Calculated properties

## near-interface As dangling bond back-bonded to one Al, one Ga and one In in Al2O3/As-terminated In0.5Ga0.5As(001), 1.0 Å into the In0.5Ga0.5As from interface 2, the lower As-terminated (001) face of In0.5Ga0.5As against Al2O3, total charge 0, reaction: As-H + HCl → As-Cl + H2
HSE results
remark: one path at one site in one model; an end point may not be fully relaxed; the path dips below its end; not checked against measurements
EFS − EIS: -0.61 eV

## a Ga dangling bond (backed by three N) near the interface of SiO2 on the polar faces of Al0.25Ga0.75N, 0.6 Å into the Al0.25Ga0.75N from interface 1, the metal face, (0001), of Al0.25Ga0.75N against SiO2, total charge 0, reaction: among the atoms of Ga-H + NH3, a step that breaks Ga-H, Ga-O and N-H and forms Al-N, Al-H, Ga-O and H-H
HISS results
remark: one path at one site in one model; the H2 is bound to the site; not checked against measurements
EFS − EIS: 1.39 eV

## regular Si-Ge bond near the interface of SiO2 on Ge(001), 0.2 Å into the amorphous SiO2 from interface 2, total charge 0, reaction: Si-Ge + HF → Si-F + H-Ge
HISS results
remark: one path at one site in one model; an end point may not be fully relaxed; the path dips below its start; not checked against measurements
EFS − EIS: -0.38 eV

## a Si dangling bond (backed by two C and one O) near the interface of SiO2 on 3C-SiC(001), 0.8 Å into the 3C-SiC from interface 1, total charge 0, reaction: Si• + H2O → Si-OH + H
r²SCAN+rVV10 results
remark: one path at one site in one model; the bonds that change differ from those named; the products have a lower arrangement; not checked against measurements
EFS − EIS: 1.69 eV